Formula & Symmetry & Method & Result \\
\hline
Ba₈PdAu₃ & #166 & r2SCAN+rVV10 & mean Bader atomic volume of barium 46.1 Å3; mean Bader atomic volume of palladium 43.7 Å3; mean Bader atomic volume of gold 48.3 Å3 \\
Ir₂ZnIn & #123 & r2SCAN meta-GGA & interband ε2 at 0.5 eV 24; interband ε2 at 0.75 eV 20; interband ε2 at 1 eV 13; interband ε2 at 1.25 eV 13; interband ε2 at 1.5 eV 16; interband ε2 at 2 eV 16 \\
Rb2HI & R-3m & r2SCAN+rVV10 & formation energy -0.9 eV per atom \\
SrCa2Pd6PtB2 & R-3m & r2SCAN meta-GGA & DOS at EF with SOC 0.21 per eV per atom \\